Calculated properties

orthorhombic LiYAgP2 (Pmmm, no. 47), uniaxial [010] strain of -2%
functional: GGA-PBEsol
length of lattice vector a: 3.863 Å
unit-cell parameter b: 3.827 Å
density: 5.301 g cm⁻³
average nearest-neighbor distance ⟨dNN⟩: 2.509 Å
average strain perpendicular to the loading direction: 0.739 %

NbW3CN3 (Cm), +3% biaxial strain in the (001) plane
functional: GGA-PBE
length of lattice vector a: 5.896 Å
unit-cell parameter b: 5.997 Å
unit-cell edge length c: 5.772 Å
density: 13.22 g cm⁻³
average nearest-neighbor distance ⟨dNN⟩: 2.214 Å
minimum first-shell distance around Nb: 2.239 Å

monoclinic Nb3WO8 (C2/m, no. 12), biaxial ε∥ = -1.5%, (001) plane
functional: r²SCAN
length of lattice vector a: 9.767 Å
unit-cell parameter b: 5.577 Å
unit-cell edge length c: 5.036 Å
density: 7.149 g cm⁻³
average nearest-neighbor distance ⟨dNN⟩: 1.992 Å
minimum first-shell distance around O: 1.948 Å

monoclinic Ga3AsP2O12 (C2, no. 5), biaxial ε∥ = -1.6%, (001) plane
functional: r²SCAN
length of lattice vector a: 8.498 Å
unit-cell parameter b: 4.815 Å
unit-cell edge length c: 11.31 Å
density: 3.863 g cm⁻³
average nearest-neighbor distance ⟨dNN⟩: 1.624 Å
minimum first-shell distance around O: 1.528 Å

tetragonal Na2MnGeS4 (I-42m, no. 121), biaxial ε∥ = -2.4%, (110) plane
functional: GGA-PBEsol
length of lattice vector a: 7.109 Å
unit-cell edge length c: 6.063 Å
density: 3.274 g cm⁻³
average nearest-neighbor distance ⟨dNN⟩: 2.435 Å
minimum first-shell distance around S: 2.232 Å
longest S bond length in the first coordination shell: 2.406 Å

monoclinic WMoSi4 (C2/m, no. 12), biaxial ε∥ = +2.25%, (001) plane
functional: GGA-PBE
length of lattice vector a: 8.705 Å
unit-cell parameter b: 3.298 Å
unit-cell edge length c: 6.416 Å
density: 7.674 g cm⁻³
average nearest-neighbor distance ⟨dNN⟩: 2.636 Å
minimum first-shell distance around W: 2.638 Å

CoRhAs (P-62m), at 6 GPa
functional: GGA-PBEsol
length of lattice vector a: 6.245 Å
unit-cell edge length c: 3.466 Å
density: 10.07 g cm⁻³
average nearest-neighbor distance ⟨dNN⟩: 2.375 Å
minimum first-shell distance around As: 2.321 Å
longest As bond length in the first coordination shell: 2.588 Å

monoclinic KLi7Ni2O6 (C2/m, no. 12)
functional: PBE+U
length of lattice vector a: 10.06 Å
unit-cell parameter b: 3.611 Å
unit-cell edge length c: 9.960 Å
conventional unit cell angle β: 91.70 °

orthorhombic W2Ag (Fmmm, no. 69), uniaxial [100] strain of +1.5%
functional: GGA-PBE
length of lattice vector a: 3.244 Å
unit-cell parameter b: 4.395 Å
unit-cell edge length c: 13.99 Å
density: 15.83 g cm⁻³
average nearest-neighbor distance ⟨dNN⟩: 2.732 Å
minimum first-shell distance around W: 2.732 Å

trigonal HfPt2Se6 (P-3m1, no. 164)
functional: PBE+D3(BJ)
length of lattice vector a: 3.736 Å
unit-cell edge length c: 16.03 Å
density: 8.936 g cm⁻³
average nearest-neighbor distance ⟨dNN⟩: 2.568 Å
minimum first-shell distance around Hf: 2.675 Å
longest Hf bond length in the first coordination shell: 2.675 Å

trigonal Mn3Ni6InGa2 (P-3m1, no. 164), biaxial ε∥ = +1.2%, (0001) plane
functional: GGA-PBE
length of lattice vector a: 4.204 Å
unit-cell edge length c: 10.19 Å
density: 8.214 g cm⁻³
average nearest-neighbor distance ⟨dNN⟩: 2.479 Å
minimum first-shell distance around Mn: 2.455 Å
longest Mn bond length in the first coordination shell: 2.988 Å

rutile FeF2 (P42/mnm), +0.5% uniaxial strain along [001]
functional: GGA-PBE
length of lattice vector a: 4.715 Å
unit-cell edge length c: 3.366 Å
density: 4.165 g cm⁻³
average nearest-neighbor distance ⟨dNN⟩: 1.995 Å
minimum first-shell distance around Fe: 1.995 Å
longest Fe bond length in the first coordination shell: 2.151 Å
experimental value: unstrained FeF2 (rutile, P42/mnm): a = 4.696, c = 3.308 Å (single crystal, 298 K, single-crystal X-ray diffraction), density = 4.28 g/cm³

L10 NiFe (P4/mmm)
functional: GGA-PBEsol
length of lattice vector a: 2.482 Å
unit-cell edge length c: 3.532 Å
density: 8.741 g cm⁻³
average nearest-neighbor distance ⟨dNN⟩: 2.482 Å
experimental value: a = 2.533, c = 3.582 Å (tetrataenite, tetraauricupride type, primitive tetragonal cell, Z=1); NiFe (tetrataenite, P4/mmm): density = 8.275 g/cm³ (calculated from cell)

monoclinic Ge2Sb2Te5 (GST) (Cm, no. 8), uniaxial [001] strain of -1.5%
functional: r²SCAN
length of lattice vector a: 13.48 Å
unit-cell parameter b: 6.084 Å
unit-cell edge length c: 9.432 Å
density: 6.009 g cm⁻³
average nearest-neighbor distance ⟨dNN⟩: 2.815 Å
minimum first-shell distance around Te: 2.717 Å
experimental value: unstrained Ge2Sb2Te5 (phase not stated): density = 6.15 g/cm³ (approximate)

In4P3Sb (Amm2), +1.2% uniaxial strain along [010]
functional: GGA-PBE
length of lattice vector a: 4.327 Å
unit-cell parameter b: 8.785 Å
unit-cell edge length c: 12.20 Å
density: 4.827 g cm⁻³
average nearest-neighbor distance ⟨dNN⟩: 2.624 Å
minimum first-shell distance around P: 2.580 Å

orthorhombic PtNiGeSi (Pmn21, no. 31), uniaxial [010] strain of -3%
functional: GGA-PBEsol
length of lattice vector a: 3.572 Å
unit-cell parameter b: 5.344 Å
unit-cell edge length c: 5.869 Å
density: 10.51 g cm⁻³
average nearest-neighbor distance ⟨dNN⟩: 2.401 Å
minimum first-shell distance around Ni: 2.390 Å

rhombohedral Ag5Ge2 (R-3m, no. 166), biaxial ε∥ = +0.5%, (10-10) plane
functional: GGA-PBEsol
length of lattice vector a: 4.444 Å
unit-cell edge length c: 21.81 Å
density: 9.089 g cm⁻³
average nearest-neighbor distance ⟨dNN⟩: 2.662 Å
minimum first-shell distance around Ag: 2.628 Å
longest Ag bond length in the first coordination shell: 3.452 Å

monoclinic Ga6AlN7 (C2/m, no. 12), biaxial ε∥ = +0.5%, (100) plane
functional: GGA-PBE
length of lattice vector a: 9.454 Å
unit-cell parameter b: 4.261 Å
unit-cell edge length c: 6.743 Å
density: 6.716 g cm⁻³
average nearest-neighbor distance ⟨dNN⟩: 2.096 Å
minimum first-shell distance around Ga: 2.104 Å

rhombohedral HfZr3WC5 (R3m, no. 160), uniaxial [11-20] strain of -3%
functional: GGA-PBEsol
length of lattice vector a: 3.228 Å
unit-cell edge length c: 40.10 Å
density: 9.761 g cm⁻³
average nearest-neighbor distance ⟨dNN⟩: 2.252 Å
minimum first-shell distance around Hf: 2.258 Å
longest Hf bond length in the first coordination shell: 2.315 Å

cubic Fe (iron) (Im-3m, no. 229), ISPIN = 1
functional: LDA
length of lattice vector a: 2.699 Å
density: 9.429 g cm⁻³
average nearest-neighbor distance ⟨dNN⟩: 2.338 Å
experimental value: Fe (Im-3m): density = 7.86 g/cm³ (pure); Fe (bcc, Im-3m): a = 2.86 Å (298 K)

tetragonal Hf3Zr4C2N5 (I4mm, no. 107), biaxial ε∥ = -0.8%, (001) plane
functional: GGA-PBEsol
length of lattice vector a: 3.197 Å
unit-cell edge length c: 32.10 Å
density: 10.06 g cm⁻³
average nearest-neighbor distance ⟨dNN⟩: 2.255 Å
minimum first-shell distance around C: 2.218 Å
longest C bond length in the first coordination shell: 2.354 Å

cubic LiOsCa2O6 (Fm-3m, no. 225), pressurized to 3 GPa
functional: GGA-PBE
length of lattice vector a: 7.648 Å
density: 5.543 g cm⁻³
average nearest-neighbor distance ⟨dNN⟩: 2.048 Å
minimum first-shell distance around Ca: 2.704 Å
longest Ca bond length in the first coordination shell: 2.704 Å
ΔV/V0: -2.710 %

monoclinic InGa2N3 (Cm, no. 8), biaxial ε∥ = +2%, (100) plane
functional: GGA-PBE
length of lattice vector a: 12.13 Å
unit-cell parameter b: 3.395 Å
unit-cell edge length c: 8.145 Å
density: 6.099 g cm⁻³
average nearest-neighbor distance ⟨dNN⟩: 2.015 Å
minimum first-shell distance around N: 1.970 Å

trigonal InGaSSe (P3m1, no. 156), biaxial ε∥ = -1.5%, (0001) plane
functional: PBE+D3(BJ)
length of lattice vector a: 3.760 Å
unit-cell edge length c: 16.17 Å
density: 4.958 g cm⁻³
average nearest-neighbor distance ⟨dNN⟩: 2.493 Å
minimum first-shell distance around Se: 2.478 Å
longest Se bond length in the first coordination shell: 2.601 Å